Relaxed structures from a DFT study of interstitial O near the interface of orthorhombic Hf0.5Zr0.5O2(100) on amorphous SiO2

They can include metastable forms and reference structures, such as a clean host or a free molecule. Learned potentials proposed many of the starting structures, and made any amorphous part.

A periodic cell (Hf25O175Si37Zr25, charge -1, net moment 1 μB), relaxed in r2SCAN:
262
Lattice="11.3069 0 0 0.0483 11.343 0 0 0 25.8547" pbc="T T T"
O 8.537 5.926 0.014
O 11.221 10.145 0.012
O 2.953 5.966 0.057
O 4.991 7.596 0.136
O 6.759 1.021 0.157
O 9.336 1.837 0.238
O 7.294 8.854 0.216
O 5.036 4.223 0.309
O 0.151 6.415 0.384
O 2.455 10.792 0.41
Zr 9.208 4.088 0.826
Hf 3.541 9.129 0.977
Zr 11.285 8.436 1.134
Zr 2.461 1.616 1.182
Hf 1.411 5.003 1.215
Hf 5.997 2.862 1.287
Zr 4.693 5.858 1.298
Zr 6.777 10.662 1.315
Hf 10.432 0.525 1.364
Hf 8.237 7.41 1.401
O 1.877 7.959 1.621
O 8.771 10.716 1.733
O 4.398 1.777 1.792
O 11.005 3.839 1.787
O 6.6 6.29 1.904
O 0.731 1.097 2.436
O 7.668 3.382 2.429
O 5.164 10.181 2.433
O 3.044 5.525 2.507
O 2.055 3.28 2.596
O 8.886 5.652 2.618
O 4.275 7.763 2.598
O 9.892 7.93 2.56
O 11.042 10.162 2.627
O 6.583 1.028 2.737
O 2.603 9.684 2.843
O 7.421 8.807 2.919
O 9.739 1.671 3.038
O 5.258 4.208 2.953
O 2.87 0.402 3.063
O 0.703 6.127 3.072
Zr 0.192 2.862 3.598
Zr 7.08 5.171 3.645
Zr 2.424 7.417 3.593
Zr 4.759 0.694 3.688
Zr 9.273 9.736 3.693
Hf 5.614 8.655 3.943
Hf 1.259 10.844 3.917
Hf 7.985 1.875 4.015
Hf 3.444 4.133 4.045
Hf 10.282 6.333 4.037
O 10.29 4.252 4.521
O 5.858 6.62 4.513
O 1.081 8.683 4.493
O 8.13 11.144 4.547
O 3.737 2.183 4.657
O 0.524 1.339 5.032
O 5.054 10.425 5.032
O 7.288 3.599 5.064
O 2.776 5.885 5.074
O 9.524 8.143 5.064
O 3.915 8.172 5.229
O 10.736 10.432 5.244
O 1.69 3.603 5.263
O 8.46 5.866 5.26
O 6.225 1.338 5.352
O 4.729 4.384 5.743
O 6.933 8.866 5.678
O 2.452 11.088 5.686
O 9.191 2.059 5.761
O 0.104 6.516 5.804
Zr 2.307 1.841 6.268
Zr 9.104 4.125 6.314
Zr 4.588 6.433 6.268
Zr 0.053 8.653 6.283
Zr 6.878 10.921 6.299
Hf 10.396 0.672 6.588
Hf 8.103 7.475 6.593
Hf 3.652 9.746 6.615
Hf 5.831 2.937 6.656
Hf 1.359 5.176 6.656
O 6.424 6.303 7.146
O 1.925 8.596 7.119
O 4.134 1.782 7.236
O 10.954 4.012 7.183
O 8.7 10.884 7.18
O 0.835 1.171 7.611
O 7.604 3.481 7.723
O 3.141 5.717 7.685
O 9.868 8.002 7.662
O 5.405 10.294 7.676
O 11.042 10.262 7.828
O 8.774 5.733 7.868
O 4.282 8.042 7.863
O 6.538 1.205 8.001
O 1.998 3.436 7.957
O 7.505 8.641 8.335
O 9.766 1.805 8.435
O 5.233 4.002 8.439
O 0.756 6.307 8.376
O 3.062 10.863 8.382
Zr 6.936 5.273 8.924
Zr 2.504 7.481 8.874
Zr 9.222 9.795 8.893
Zr 4.755 0.697 8.979
Zr 0.176 2.937 8.961
Hf 1.216 10.881 9.145
Hf 10.207 6.476 9.189
Hf 5.697 8.767 9.299
Hf 7.936 1.982 9.355
Hf 3.419 4.094 9.355
O 5.694 6.672 9.701
O 1.206 8.819 9.653
O 10.305 4.411 9.837
O 3.537 2.026 10.019
O 8.289 11.333 9.993
O 0.637 1.264 10.124
O 9.605 8.213 10.25
O 2.732 5.879 10.271
O 5.147 10.514 10.287
O 7.302 3.755 10.43
O 8.408 6.037 10.423
O 10.716 10.44 10.374
O 1.598 3.602 10.649
O 3.887 8.262 10.56
O 6.191 1.509 10.659
O 11.31 6.607 11.037
O 7.021 9.006 10.962
O 4.664 4.354 11.072
O 2.26 10.886 11.136
O 9.167 2.264 11.166
Zr 2.183 1.605 11.528
Zr 9.045 4.339 11.511
Zr 4.461 6.462 11.463
Zr 0.146 8.727 11.454
Hf 9.994 0.47 11.68
Zr 6.746 11.017 11.706
Hf 8.245 7.619 11.849
Hf 1.236 5.328 11.864
Hf 5.907 3.1 12.126
O 6.396 6.436 12.176
O 1.839 8.288 12.308
Hf 3.366 9.568 12.313
O 10.871 4.054 12.532
O 0.269 1.537 12.627
O 8.474 11.169 12.621
O 3.01 5.868 12.856
O 9.901 8.245 12.898
O 3.47 1.034 12.993
O 8.789 5.87 13.022
O 10.988 10.393 12.963
O 5.175 10.438 13.122
O 6.084 1.324 13.175
O 4.625 7.804 13.204
O 1.903 3.329 13.285
O 7.452 3.868 13.253
Si 0.288 2.93 13.421
O 4.539 3.473 13.604
Si 6.118 7.303 13.588
O 7.301 8.353 13.551
Si 4.791 0.553 13.813
O 0.798 5.91 13.797
Si 10.349 9.339 14.031
Si 7.819 5.211 14.167
O 2.714 9.92 14.189
Si 2.278 6.179 14.343
Si 3.165 3.56 14.405
O 6.5 6.089 14.641
O 0.315 8.776 14.84
O 11.062 2.744 14.885
O 9.216 9.644 15.147
O 2.889 4.939 15.198
O 2.542 7.497 15.217
Si 1.886 8.986 15.195
O 4.74 0.703 15.445
O 2.855 2.402 15.502
O 8.697 5.009 15.509
O 0.357 0.325 15.99
Si 11.078 1.809 16.199
Si 4.083 1.865 16.402
O 9.534 7.376 16.468
O 9.518 1.648 16.585
O 5.065 3.165 16.565
Si 9.232 8.969 16.634
Si 9.418 5.788 16.747
O 1.799 9.601 16.716
O 10.816 5.034 17.078
Si 0.554 10.534 17.169
O 0.57 2.654 17.32
O 7.493 3.077 17.401
O 7.802 9.164 17.424
O 10.462 9.712 17.411
Si 6.027 3.595 17.792
O 3.64 1.452 17.916
Si 8.728 2.185 17.883
Si 11.116 3.829 18.137
O 6.084 5.182 18.145
O 8.633 5.576 18.128
O 0.798 0.034 18.525
O 8.169 0.901 18.669
O 9.77 3.108 18.73
Si 7.103 8.923 18.894
Si 7.327 5.815 19.013
O 5.522 2.79 19.099
O 5.492 9.092 19.168
O 0.733 4.334 19.333
O 7.325 7.387 19.299
Si 4.22 1.877 19.396
O 1.393 6.885 19.698
O 7.838 9.94 19.912
Si 8.493 0.043 19.995
O 0.626 9.369 20.031
Si 0.358 10.948 20.011
O 4.692 0.538 20.144
O 10.107 11.213 20.188
O 7.426 5.034 20.414
Si 1.202 5.43 20.396
O 3.134 8.752 20.442
O 3.282 2.649 20.486
Si 1.604 8.234 20.578
Si 4.741 8.816 20.605
O 2.618 5.057 21.05
O 1.048 0.422 21.174
O 7.966 0.894 21.23
O 5.067 4.314 21.346
O 5.268 7.452 21.304
Si 3.55 3.864 21.579
O 0.138 5.562 21.61
Si 4.708 0.172 21.73
Si 6.596 4.595 21.731
O 5.13 9.953 21.696
O 1.078 7.949 22.086
O 7.283 3.254 22.286
O 3.3 0.406 22.423
Si 7.263 1.656 22.431
O 5.757 1.09 22.544
Si 1.726 0.628 22.621
O 6.567 5.789 22.826
Si 0.43 6.629 22.807
Si 5.509 7.019 22.852
O 3.347 3.607 23.169
O 1.401 2.076 23.262
O 4.105 6.643 23.535
O 10.387 6.817 23.653
O 6.19 8.234 23.702
O 1.281 10.841 23.682
O 8.114 1.317 23.763
O 1.598 6.166 23.805
Si 2.472 2.8 24.311
Si 2.849 6.876 24.561
O 2.671 8.411 25.034
O 3.28 1.67 25.122
O 10.286 4.596 25.104
Si 10.09 6.281 25.185
Si 5.921 8.666 25.218
Si 7.95 1.841 25.261
Si 1.166 11.008 25.272
O 7.469 3.348 25.576
O 1.849 3.569 25.641
O 5.197 10.055 25.647
O 0.62 1.119 25.798
O 9.724 7.916 25.821

A periodic cell (Hf25O175Si37Zr25), relaxed in r2SCAN:
262
Lattice="11.3069 0 0 0.0483 11.343 0 0 0 25.8547" pbc="T T T"
O 9.701 7.975 -0.001
O 11.184 10.241 0.042
O 2.905 5.978 0.09
O 6.743 1.074 0.152
O 4.964 7.615 0.155
O 7.275 8.857 0.223
O 9.324 1.891 0.274
O 4.971 4.195 0.328
O 0.339 6.744 0.303
O 2.446 10.849 0.355
Zr 9.144 4.13 0.942
Hf 3.513 9.165 0.919
Hf 1.143 4.97 0.97
Zr 2.465 1.714 1.09
Zr 11.271 8.57 1.2
Hf 5.968 2.863 1.311
Zr 4.643 5.85 1.294
Zr 6.785 10.695 1.279
Hf 10.433 0.586 1.406
Hf 8.22 7.407 1.383
O 8.757 10.743 1.728
O 4.367 1.738 1.812
O 10.938 3.738 1.845
O 1.86 8.219 1.751
O 6.596 6.237 1.852
O 7.696 3.395 2.43
O 0.801 1.089 2.465
O 2.042 3.325 2.519
O 5.235 10.236 2.467
O 3.094 5.567 2.576
O 8.891 5.643 2.588
O 4.204 7.883 2.596
O 9.863 7.94 2.565
O 6.609 1.091 2.723
O 10.981 10.213 2.683
O 2.667 10.112 2.815
O 7.417 8.751 2.918
O 5.273 4.144 2.966
O 0.665 6.13 2.968
O 2.928 0.165 3.057
O 9.764 1.651 3.091
Zr 0.242 2.872 3.624
Zr 2.41 7.349 3.586
Zr 4.852 0.706 3.716
Zr 7.057 5.176 3.652
Zr 9.211 9.72 3.712
Hf 5.596 8.667 3.946
Hf 8.009 1.886 4.036
Hf 3.423 4.121 4.017
Hf 10.288 6.332 4.027
Hf 1.138 10.877 4.026
O 3.624 2.096 4.549
O 10.298 4.258 4.523
O 5.818 6.606 4.468
O 1.131 8.733 4.474
O 8.086 11.149 4.543
O 5.032 10.427 5.047
O 0.49 1.334 5.063
O 7.293 3.609 5.067
O 2.75 5.858 5.099
O 9.536 8.137 5.067
O 1.685 3.585 5.248
O 8.454 5.875 5.233
O 3.911 8.152 5.229
O 6.21 1.35 5.345
O 10.709 10.426 5.277
O 4.705 4.336 5.72
O 6.938 8.867 5.663
O 2.418 11.077 5.712
O 9.173 2.058 5.788
O 0.135 6.522 5.761
Zr 2.314 1.828 6.286
Zr 9.105 4.136 6.316
Zr 4.573 6.41 6.269
Zr 0.059 8.641 6.286
Zr 6.867 10.92 6.321
Hf 10.374 0.678 6.64
Hf 8.102 7.473 6.594
Hf 3.639 9.73 6.621
Hf 5.846 2.946 6.678
Hf 1.361 5.164 6.665
O 6.42 6.278 7.117
O 1.921 8.58 7.119
O 4.142 1.772 7.203
O 10.951 4.004 7.181
O 8.687 10.872 7.184
O 0.836 1.166 7.625
O 7.618 3.478 7.734
O 3.145 5.702 7.691
O 9.875 7.992 7.655
O 5.4 10.28 7.677
O 11.036 10.254 7.84
O 8.773 5.734 7.855
O 4.278 8.028 7.856
O 6.534 1.201 7.992
O 1.999 3.428 7.95
O 7.502 8.621 8.324
O 9.768 1.787 8.445
O 5.233 3.992 8.434
O 0.753 6.298 8.361
O 3.06 10.856 8.38
Zr 6.94 5.268 8.93
Zr 2.506 7.471 8.884
Zr 9.218 9.779 8.907
Zr 4.752 0.686 8.982
Zr 0.182 2.928 8.972
Hf 10.209 6.464 9.192
Hf 1.215 10.871 9.158
Hf 5.694 8.754 9.302
Hf 7.931 1.974 9.369
Hf 3.418 4.085 9.365
O 5.69 6.657 9.691
O 1.206 8.808 9.651
O 10.301 4.399 9.832
O 3.527 2.012 10.005
O 8.28 11.32 9.982
O 0.627 1.255 10.134
O 9.607 8.199 10.246
O 2.727 5.87 10.271
O 5.147 10.507 10.281
O 7.298 3.75 10.429
O 8.408 6.026 10.416
O 10.712 10.426 10.38
O 1.599 3.592 10.646
O 3.89 8.251 10.551
O 6.186 1.501 10.651
O 7.025 8.995 10.947
O 11.31 6.593 11.032
O 4.66 4.342 11.068
O 2.257 10.876 11.136
O 9.161 2.252 11.168
Zr 2.182 1.593 11.537
Zr 9.042 4.328 11.515
Zr 4.455 6.452 11.466
Zr 0.148 8.713 11.461
Hf 10.004 0.46 11.689
Zr 6.749 11.005 11.704
Hf 1.234 5.316 11.873
Hf 8.244 7.61 11.851
Hf 5.905 3.091 12.134
O 6.391 6.43 12.169
O 1.844 8.269 12.299
Hf 3.366 9.557 12.322
O 10.871 4.04 12.531
O 0.273 1.526 12.633
O 8.477 11.152 12.613
O 3.012 5.852 12.858
O 9.9 8.235 12.895
O 3.479 1.02 12.985
O 8.786 5.861 13.016
O 10.992 10.38 12.965
O 5.181 10.426 13.116
O 6.091 1.312 13.167
O 7.452 3.861 13.249
O 4.622 7.799 13.198
O 1.901 3.315 13.289
Si 0.285 2.919 13.43
O 7.298 8.348 13.54
O 4.537 3.461 13.602
Si 6.115 7.297 13.584
Si 4.8 0.54 13.811
O 0.8 5.897 13.799
Si 10.35 9.326 14.034
Si 7.818 5.204 14.167
O 2.711 9.906 14.187
Si 2.28 6.162 14.349
Si 3.165 3.544 14.412
O 6.499 6.083 14.635
O 0.318 8.755 14.833
O 11.044 2.725 14.886
O 9.216 9.634 15.145
O 2.889 4.922 15.202
O 2.549 7.483 15.214
Si 1.888 8.968 15.196
O 4.753 0.69 15.438
O 2.86 2.38 15.501
O 8.699 5.001 15.503
O 0.363 0.306 15.979
Si 11.075 1.786 16.2
Si 4.094 1.848 16.4
O 9.536 7.368 16.457
O 9.521 1.605 16.599
O 5.064 3.156 16.564
Si 9.23 8.959 16.634
Si 9.425 5.781 16.739
O 1.801 9.582 16.715
O 10.823 5.023 17.062
Si 0.556 10.518 17.16
O 0.57 2.639 17.312
O 7.503 3.067 17.372
O 7.801 9.154 17.423
O 10.464 9.698 17.407
Si 6.04 3.579 17.784
O 3.66 1.42 17.91
Si 8.726 2.172 17.882
Si 11.115 3.817 18.123
O 8.644 5.57 18.121
O 6.097 5.161 18.156
O 0.802 0.018 18.514
O 8.145 0.913 18.693
O 9.769 3.101 18.719
Si 7.102 8.913 18.894
Si 7.342 5.806 19.012
O 5.552 2.754 19.086
O 5.49 9.076 19.174
O 0.725 4.324 19.324
O 7.326 7.378 19.299
Si 4.245 1.851 19.384
O 1.365 6.884 19.696
O 7.835 9.932 19.911
Si 8.485 0.037 20.002
Si 0.352 10.944 19.997
O 0.618 9.368 20.051
O 4.704 0.523 20.158
O 10.104 11.217 20.174
O 7.466 5.037 20.419
Si 1.191 5.423 20.381
O 3.129 8.734 20.444
O 3.3 2.643 20.457
Si 1.597 8.227 20.58
Si 4.738 8.796 20.607
O 2.614 5.058 21.025
O 1.049 0.433 21.148
O 7.972 0.862 21.265
O 5.08 4.351 21.268
O 5.256 7.432 21.314
Si 3.575 3.876 21.517
O 0.14 5.541 21.613
Si 4.711 0.147 21.74
Si 6.601 4.597 21.708
O 5.13 9.928 21.704
O 1.083 7.932 22.095
O 7.25 3.241 22.271
O 3.293 0.365 22.426
Si 7.254 1.646 22.44
Si 1.722 0.626 22.591
O 5.756 1.058 22.57
O 6.555 5.766 22.832
Si 0.442 6.606 22.804
Si 5.504 7.001 22.86
O 3.413 3.615 23.116
O 1.439 2.093 23.214
O 4.107 6.636 23.569
O 10.404 6.767 23.674
O 6.189 8.214 23.713
O 1.218 10.886 23.676
O 8.119 1.37 23.783
O 1.613 6.134 23.8
Si 2.539 2.797 24.229
Si 2.839 6.87 24.576
O 2.665 8.414 25.039
O 3.331 1.679 25.07
Si 5.906 8.666 25.218
Si 7.948 1.896 25.275
Si 10.205 6.415 25.261
Si 1.129 11.079 25.263
O 10.694 4.769 25.499
O 7.481 3.411 25.606
O 1.9 3.539 25.575
O 5.198 10.071 25.632
O 0.608 1.195 25.804
O 8.65 5.9 25.817

A periodic cell (Hf25O175Si37Zr25), relaxed in r2SCAN:
262
Lattice="11.3069 0 0 0.0483 11.343 0 0 0 25.8547" pbc="T T T"
O 11.19 10.282 0.019
O 6.747 1.085 0.126
O 2.909 5.999 0.11
O 4.967 7.645 0.196
O 7.288 8.838 0.235
O 9.325 1.892 0.287
O 0.373 6.788 0.299
O 2.454 10.912 0.343
O 4.893 4.103 0.355
Zr 2.427 1.851 0.936
Zr 9.155 4.115 0.971
Hf 1.14 5.014 0.982
Hf 3.556 9.278 1.017
Zr 11.299 8.615 1.172
Zr 6.88 10.71 1.222
Hf 5.918 2.784 1.344
Zr 4.675 5.831 1.26
Hf 10.487 0.62 1.445
Hf 8.253 7.4 1.391
O 4.271 1.531 1.695
O 8.827 10.729 1.71
O 10.978 3.673 1.837
O 6.623 6.217 1.83
O 1.873 8.394 1.821
O 7.677 3.325 2.431
O 5.37 10.058 2.361
O 0.966 1.084 2.473
O 2.098 3.389 2.501
O 3.143 5.648 2.571
O 8.919 5.6 2.591
O 4.195 7.918 2.638
O 9.935 7.922 2.551
O 6.523 1.007 2.709
O 11.06 10.24 2.68
O 5.274 4.177 2.915
O 0.7 6.116 2.938
O 7.511 8.653 2.97
O 2.995 10.56 2.969
O 9.803 1.625 3.109
Zr 4.62 0.367 3.478
Zr 0.304 2.847 3.642
Zr 7.073 5.134 3.634
Zr 2.437 7.395 3.597
Zr 9.289 9.689 3.72
Hf 7.952 1.801 4.026
Hf 3.428 4.251 3.989
Hf 10.325 6.304 4.028
Hf 5.677 8.576 3.959
Hf 1.266 10.882 3.993
O 4.196 2.318 4.284
O 3.115 1.369 4.508
O 10.385 4.242 4.533
O 5.828 6.551 4.461
O 1.19 8.771 4.465
O 8.108 11.077 4.513
O 7.284 3.567 5.031
O 5.05 10.352 5.023
O 0.47 1.298 5.081
O 2.723 5.88 5.112
O 9.573 8.093 5.064
O 8.478 5.825 5.224
O 3.941 8.106 5.249
O 1.815 3.511 5.254
O 10.704 10.388 5.266
O 6.321 1.279 5.404
O 4.719 4.365 5.718
O 0.168 6.513 5.75
O 6.955 8.802 5.677
O 9.169 2.029 5.758
O 2.276 10.937 5.831
Zr 9.103 4.078 6.304
Zr 4.579 6.38 6.303
Zr 0.078 8.644 6.28
Zr 6.854 10.873 6.311
Zr 2.225 1.754 6.424
Hf 10.336 0.63 6.614
Hf 5.828 2.891 6.616
Hf 8.131 7.425 6.597
Hf 3.629 9.669 6.623
Hf 1.358 5.128 6.665
O 4.125 1.729 7.13
O 6.433 6.261 7.121
O 1.926 8.49 7.131
O 10.959 3.953 7.165
O 8.678 10.839 7.183
O 0.761 1.123 7.67
O 7.593 3.442 7.699
O 3.136 5.651 7.698
O 9.892 7.956 7.654
O 5.383 10.24 7.671
O 11.032 10.21 7.84
O 8.78 5.685 7.851
O 4.267 7.99 7.881
O 6.503 1.166 8.019
O 1.974 3.376 7.98
O 7.508 8.582 8.329
O 9.731 1.776 8.437
O 5.218 3.944 8.422
O 0.745 6.232 8.367
O 3.037 10.851 8.384
Zr 6.928 5.221 8.915
Zr 2.492 7.424 8.897
Zr 9.209 9.746 8.906
Zr 4.736 0.648 8.98
Zr 0.141 2.899 8.997
Hf 10.2 6.435 9.193
Hf 1.198 10.83 9.18
Hf 5.695 8.716 9.301
Hf 7.903 1.94 9.361
Hf 3.418 4.047 9.367
O 5.681 6.613 9.689
O 1.197 8.771 9.658
O 10.285 4.374 9.834
O 3.506 1.976 9.991
O 8.271 11.29 9.981
O 0.599 1.22 10.154
O 9.597 8.167 10.249
O 2.719 5.829 10.28
O 5.144 10.475 10.27
O 7.286 3.716 10.423
O 8.394 5.995 10.411
O 10.699 10.389 10.384
O 3.885 8.216 10.56
O 6.169 1.469 10.669
O 1.582 3.555 10.662
O 7.015 8.965 10.95
O 11.301 6.561 11.034
O 4.65 4.303 11.07
O 2.248 10.847 11.143
O 9.154 2.226 11.165
Zr 2.167 1.57 11.543
Zr 9.024 4.299 11.516
Zr 4.448 6.416 11.469
Zr 0.133 8.678 11.469
Hf 9.998 0.437 11.686
Zr 6.742 10.978 11.706
Hf 8.234 7.58 11.849
Hf 1.224 5.284 11.879
Hf 5.895 3.057 12.142
O 6.382 6.404 12.17
O 1.832 8.236 12.303
Hf 3.357 9.521 12.321
O 10.854 4.015 12.533
O 0.262 1.501 12.648
O 8.47 11.129 12.611
O 3.002 5.824 12.863
O 9.886 8.211 12.901
O 3.476 1.012 12.982
O 8.774 5.836 13.011
O 10.985 10.354 12.961
O 5.165 10.404 13.111
O 6.09 1.284 13.18
O 4.611 7.771 13.2
O 1.884 3.297 13.297
O 7.443 3.837 13.25
Si 0.268 2.898 13.438
O 7.287 8.324 13.541
O 4.526 3.44 13.606
Si 6.104 7.273 13.585
Si 4.791 0.517 13.81
O 0.788 5.873 13.802
Si 10.337 9.309 14.035
Si 7.808 5.183 14.165
O 2.701 9.883 14.181
Si 3.153 3.525 14.414
Si 2.268 6.14 14.351
O 6.486 6.057 14.635
O 0.304 8.738 14.834
O 11.018 2.714 14.893
O 9.205 9.635 15.142
O 2.877 4.902 15.207
O 2.536 7.463 15.214
Si 1.875 8.948 15.192
O 4.744 0.671 15.437
O 2.848 2.358 15.5
O 8.694 4.998 15.498
O 0.359 0.3 15.97
Si 11.059 1.773 16.206
Si 4.09 1.835 16.391
O 9.523 7.373 16.446
O 5.05 3.155 16.545
O 9.509 1.571 16.615
Si 9.218 8.963 16.633
Si 9.416 5.786 16.729
O 1.793 9.568 16.708
O 10.811 5.024 17.051
Si 0.552 10.51 17.149
O 0.547 2.635 17.318
O 7.496 3.083 17.323
O 7.791 9.164 17.426
O 10.457 9.698 17.402
Si 6.035 3.592 17.753
O 3.67 1.407 17.903
Si 8.696 2.177 17.869
Si 11.089 3.82 18.117
O 6.094 5.171 18.137
O 8.639 5.589 18.115
O 0.815 0.013 18.497
O 8.07 0.95 18.697
O 9.737 3.108 18.706
Si 7.081 8.928 18.895
Si 7.333 5.82 18.999
O 5.562 2.768 19.059
O 5.469 9.092 19.18
O 0.684 4.337 19.324
O 7.303 7.391 19.293
Si 4.257 1.865 19.365
O 1.282 6.92 19.677
O 7.81 9.954 19.91
Si 8.452 0.064 19.989
Si 0.326 10.974 19.973
O 0.573 9.399 20.071
O 10.077 11.264 20.099
O 4.731 0.557 20.161
O 3.295 2.676 20.405
O 7.473 5.058 20.41
Si 1.169 5.451 20.356
O 3.095 8.734 20.419
Si 1.556 8.249 20.57
Si 4.702 8.811 20.607
O 2.636 5.122 20.917
O 1.005 0.475 21.124
O 5.08 4.385 21.209
O 7.974 0.869 21.279
O 5.229 7.456 21.327
Si 3.569 3.93 21.435
O 0.179 5.531 21.639
Si 4.697 0.174 21.74
Si 6.591 4.62 21.687
O 5.069 9.946 21.71
O 1.064 7.949 22.09
O 7.219 3.255 22.253
O 3.265 0.437 22.378
Si 7.244 1.663 22.441
Si 1.693 0.685 22.556
O 5.755 1.055 22.588
O 6.531 5.776 22.822
Si 0.458 6.619 22.815
Si 5.497 7.026 22.869
O 3.374 3.701 23.034
O 1.391 2.165 23.146
O 4.112 6.68 23.61
O 10.413 6.751 23.68
O 6.205 8.22 23.728
O 1.213 10.949 23.656
O 8.128 1.426 23.781
O 1.634 6.196 23.822
Si 2.506 2.875 24.133
Si 2.847 6.936 24.621
O 3.3 1.736 24.941
O 2.68 8.468 25.114
Si 5.906 8.676 25.232
Si 1.141 11.111 25.247
Si 7.955 1.93 25.279
Si 10.219 6.431 25.273
O 1.891 3.596 25.509
O 10.722 4.795 25.55
O 5.232 10.102 25.604
O 7.463 3.426 25.652
O 0.604 1.235 25.789
O 8.674 5.888 25.827
O 9.708 7.985 25.845
